## amorphous In-Ga oxide (In:Ga = 1:2), O atom (bonded to 3 In; 3.39 Å from the defect) at an O vacancy (charge +2; the missing O was bonded to 3 In and 1 Ga; nearest metals In at 2.3 Å, In at 2.3 Å, Ga at 2.5 Å, In at 2.9 Å and Ga at 3.6 Å)
LAK on r2SCAN geometries results
remark: such values missed their lab check; a learned potential made the glass; includes a lasting rearrangement of the glass
C_Q (e²qQ/h) of ¹⁷O: 5.00 MHz

## amorphous In-Ga-Zn oxide (In:Ga:Zn = 2:3:1), O atom (bonded to 1 In and 2 Ga at 1.84 to 2.20 Å), defect-free, quenched sample 7
DFT-r2SCAN results
remark: such values missed their lab check; a learned potential made the glass
C_Q (e²qQ/h) of ¹⁷O: 4.57 MHz
EFG asymmetry parameter η: 0.31

## amorphous In-Ga oxide (In:Ga = 1:1), O atom (bonded to 1 In and 2 Ga; 3.29 Å from the defect) at an O vacancy (charge 0; the missing O was bonded to 1 In and 2 Ga; nearest metals In at 1.5 Å, Ga at 1.8 Å, Ga at 2.5 Å, Ga at 3.0 Å and Ga at 3.6 Å)
HSE06 on r2SCAN geometries results
remark: such values missed their lab check; a learned potential made the glass
C_Q (e²qQ/h) of ¹⁷O: 6.38 MHz

## non-crystalline Ga-Zn oxide of metal composition Ga:Zn = 2:1, O atom (bonded to 2 Ga and 1 Zn at 1.83 to 2.10 Å), defect-free, quenched sample 6
HSE06 on r2SCAN geometries results
remark: such values missed their lab check; a learned potential made the glass
C_Q (e²qQ/h) of ¹⁷O: 5.13 MHz

## amorphous In-Zn oxide (In:Zn = 5:1), O atom (bonded to 4 In; 2.63 Å from the defect) at an O vacancy holding two H (charge 0; as two H on metals; the missing O was bonded to 3 In; nearest metals In at 1.8 Å, In at 2.2 Å, In at 2.3 Å, In at 3.1 Å and In at 3.3 Å)
HSE06 on r2SCAN geometries results
remark: such values missed their lab check; a learned potential made the glass; includes a lasting rearrangement of the glass
C_Q (e²qQ/h) of ¹⁷O: 2.09 MHz

## non-crystalline In–Ga–Zn oxide with [In]:[Ga]:[Zn] = 1:3:6, O atom (bonded to 1 Ga and 3 Zn; 2.92 Å from the defect) at an O vacancy holding two H (charge +2; as one H on metal and a hydroxyl; the missing O was bonded to 2 Ga and 1 Zn; nearest metals Ga at 1.8 Å, Ga at 1.9 Å, Zn at 2.6 Å, Zn at 3.2 Å and Ga at 3.4 Å)
HSE06 on r2SCAN geometries results
remark: such values missed their lab check; a learned potential made the glass
C_Q (e²qQ/h) of ¹⁷O: -3.81 MHz

## amorphous InGaZnO4 (cooled at 3 K/ps), O atom (bonded to 1 In and 2 Ga; to 2 In and 2 Ga without the defect; 3.39 Å from the defect) at interstitial H (charge -1; as a hydroxyl; nearest metals Ga at 2.4 Å, Zn at 2.4 Å, In at 2.5 Å, In at 2.8 Å and Ga at 3.3 Å)
HSE06 on r2SCAN geometries results
remark: such values missed their lab check; a learned potential made the glass; it may ionize in a larger cell; metals trap two of the electrons, and in HSE06 such forms are almost never as stable as charge +1; includes a lasting rearrangement of the glass
C_Q (e²qQ/h) of ¹⁷O: 5.41 MHz

## non-crystalline In-Ga oxide of metal composition In:Ga = 2:1, O atom (bonded to 3 In and 1 Ga; 3.57 Å from the defect) at an O vacancy (charge 0; the missing O was bonded to 4 In; nearest metals In at 1.8 Å, In at 1.9 Å, In at 2.4 Å, In at 2.5 Å and Ga at 3.5 Å)
DFT-r2SCAN results
remark: such values missed their lab check; a learned potential made the glass
C_Q (e²qQ/h) of ¹⁷O: 1.82 MHz
EFG asymmetry parameter η: 0.85

## amorphous In-Ga-Zn oxide (In:Ga:Zn = 2:1:2), O atom (bonded to 1 In, 2 Ga and 1 Zn; 2.57 Å from the defect) at an O vacancy with one H 3.5 Å away (charge -1; as H on metal; the missing O was bonded to 2 In and 1 Zn; the metals nearest to the vacant site are In at 1.6 Å, Zn at 1.7 Å, Zn at 1.8 Å, In at 3.6 Å and Zn at 4.0 Å)
DFT-r2SCAN results
remark: such values missed their lab check; a learned potential made the glass; metals trap two of the electrons, and in HSE06 such forms are almost never as stable as charge +1
C_Q (e²qQ/h) of ¹⁷O: 1.80 MHz
EFG asymmetry parameter η: 0.46

## non-crystalline In–Ga–Zn oxide with [In]:[Ga]:[Zn] = 2:1:3, O atom (bonded to 2 In and 2 Zn; 3.33 Å from the defect) at an O vacancy holding one H (charge -1; as H on metal; the missing O was bonded to 2 In and 2 Zn; nearest metals Zn at 1.8 Å, Zn at 1.9 Å, In at 2.4 Å, In at 3.1 Å and Zn at 3.5 Å)
LAK on r2SCAN geometries results
remark: such values missed their lab check; a learned potential made the glass; the structure isn't a minimum in HSE06; it may ionize in a larger cell; metals trap two of the electrons, and in HSE06 such forms are almost never as stable as charge +1
C_Q (e²qQ/h) of ¹⁷O: 3.31 MHz

## amorphous In-Ga-Zn oxide (In:Ga:Zn = 2:2:1), O atom (bonded to 4 In; to 3 In without the defect; 3.24 Å from the defect) at interstitial H (charge +1; as a hydroxyl; nearest metals In at 2.7 Å, Zn at 2.9 Å, In at 3.0 Å, Zn at 3.0 Å and In at 3.0 Å)
DFT-r2SCAN results
remark: such values missed their lab check; a learned potential made the glass; includes a lasting rearrangement of the glass
C_Q (e²qQ/h) of ¹⁷O: 2.49 MHz
EFG asymmetry parameter η: 0.36

## amorphous Ga2O3 (a-Ga2O3), O atom (bonded to 3 Ga; 2.76 Å from the defect) at an O vacancy holding one H (charge -1; as H on metal; the missing O was bonded to 3 Ga; nearest metals Ga at 1.9 Å, Ga at 1.9 Å, Ga at 2.0 Å, Ga at 2.6 Å and Ga at 3.2 Å)
HSE06 on r2SCAN geometries results
remark: such values missed their lab check; a learned potential made the glass; metals trap two of the electrons
C_Q (e²qQ/h) of ¹⁷O: 5.87 MHz

## amorphous In-Ga-Zn oxide (In:Ga:Zn = 10:1:1), O atom (bonded to 2 In and 1 Ga at 1.84 to 2.14 Å), defect-free, quenched sample 5
DFT-r2SCAN results
remark: such values missed their lab check; a learned potential made the glass
C_Q (e²qQ/h) of ¹⁷O: 4.68 MHz
EFG asymmetry parameter η: 0.23

## non-crystalline Ga-Zn oxide of metal composition Ga:Zn = 1:1, O atom (bonded to 4 Zn; 3.72 Å from the defect) at interstitial H (charge +1; as a hydroxyl; nearest metals Zn at 2.4 Å, Zn at 2.5 Å, Zn at 2.5 Å, Ga at 3.0 Å and Zn at 3.0 Å)
LAK on r2SCAN geometries results
remark: such values missed their lab check; a learned potential made the glass
C_Q (e²qQ/h) of ¹⁷O: 1.44 MHz

## amorphous In-Ga oxide (In:Ga = 3:1), O atom (bonded to 4 In at 2.10 to 2.33 Å), defect-free, quenched sample 7
DFT-r2SCAN results
remark: such values missed their lab check; a learned potential made the glass
C_Q (e²qQ/h) of ¹⁷O: -2.69 MHz
EFG asymmetry parameter η: 0.39

## non-crystalline In–Ga–Zn oxide with [In]:[Ga]:[Zn] = 1:2:1, O atom (bonded to 3 Ga; 3.26 Å from the defect) at an O vacancy holding two H (charge +2; as one H on metal and a hydroxyl; the missing O was bonded to 2 Ga and 1 Zn; nearest metals Ga at 1.7 Å, Zn at 2.1 Å, Ga at 2.9 Å, Ga at 3.1 Å and Zn at 3.3 Å)
LAK on r2SCAN geometries results
remark: such values missed their lab check; a learned potential made the glass; includes a lasting rearrangement of the glass
C_Q (e²qQ/h) of ¹⁷O: 3.78 MHz

## non-crystalline In–Ga–Zn oxide with [In]:[Ga]:[Zn] = 1:4:1, O atom (bonded to 1 In, 2 Ga and 1 Zn; 2.90 Å from the defect) at an O vacancy holding one H (charge +1; as H on metal; the missing O was bonded to 1 In, 1 Ga and 1 Zn; nearest metals Ga at 1.9 Å, In at 2.2 Å, Zn at 2.2 Å, Ga at 3.4 Å and Ga at 3.6 Å)
DFT-r2SCAN results
remark: such values missed their lab check; a learned potential made the glass
C_Q (e²qQ/h) of ¹⁷O: 3.75 MHz
EFG asymmetry parameter η: 0.66

## non-crystalline In-Zn oxide of metal composition In:Zn = 1:3, O atom (bonded to 1 In and 3 Zn at 1.93 to 2.26 Å), defect-free, quenched sample 5
DFT-r2SCAN results
remark: such values missed their lab check; a learned potential made the glass
C_Q (e²qQ/h) of ¹⁷O: -2.09 MHz
EFG asymmetry parameter η: 0.58

## non-crystalline Ga-Zn oxide of metal composition Ga:Zn = 5:1, O atom (bonded to 3 Ga; 3.14 Å from the defect) at an O vacancy (charge 0; the missing O was bonded to 1 Ga and 2 Zn; nearest metals Ga at 1.5 Å, Zn at 1.6 Å, Zn at 2.5 Å, Ga at 3.2 Å and Ga at 3.5 Å)
LAK on r2SCAN geometries results
remark: such values missed their lab check; a learned potential made the glass
C_Q (e²qQ/h) of ¹⁷O: 5.57 MHz

## non-crystalline In-Zn oxide of metal composition In:Zn = 2:1, O atom (bonded to 3 In at 2.09 to 2.11 Å), defect-free, quenched sample 4
DFT-r2SCAN results
remark: such values missed their lab check; a learned potential made the glass
C_Q (e²qQ/h) of ¹⁷O: 4.46 MHz
EFG asymmetry parameter η: 0.40

## non-crystalline In–Ga–Zn oxide with [In]:[Ga]:[Zn] = 3:2:1, O atom (bonded to 3 In and 1 Zn; 2.55 Å from the defect) at an O vacancy with one H 2.8 Å away (charge -1; as H on metal; the missing O was bonded to 4 In; the metals nearest to the vacant site are In at 1.7 Å, In at 2.0 Å, In at 2.2 Å, In at 2.4 Å and Ga at 3.4 Å)
HSE06 on r2SCAN geometries results
remark: such values missed their lab check; a learned potential made the glass; it may ionize in a larger cell; metals trap two of the electrons, and in HSE06 such forms are almost never as stable as charge +1
C_Q (e²qQ/h) of ¹⁷O: 3.68 MHz

## non-crystalline In–Ga–Zn oxide with [In]:[Ga]:[Zn] = 5:1:3, O atom (bonded to 4 In at 2.11 to 2.49 Å), defect-free, quenched sample 5
HSE06 on r2SCAN geometries results
remark: such values missed their lab check; a learned potential made the glass; the sign means little, as η is near 1
C_Q (e²qQ/h) of ¹⁷O: 0.83 MHz

## non-crystalline In-Ga oxide of metal composition In:Ga = 1:5, O atom (bonded to 4 Ga at 1.92 to 2.10 Å), defect-free, quenched sample 7
HSE06 on r2SCAN geometries results
remark: such values missed their lab check; a learned potential made the glass
C_Q (e²qQ/h) of ¹⁷O: -2.98 MHz

## non-crystalline In–Ga–Zn oxide with [In]:[Ga]:[Zn] = 5:1:6, O atom (bonded to 2 In and 2 Zn at 1.97 to 2.31 Å), defect-free, quenched sample 5
HSE06 on r2SCAN geometries results
remark: such values missed their lab check; a learned potential made the glass
C_Q (e²qQ/h) of ¹⁷O: -2.70 MHz